First-principles data

Calculations on CrRu2Ir6 [C2/m] with r²SCAN yield a density of 18.84 g cm⁻³, a mean nearest-neighbour distance of 2.633 Å, a lattice parameter a of 14.05 Å, a lattice constant b of 2.707 Å, a c-axis lattice parameter of 6.717 Å and a β (conventional cell) of 103.8 degrees.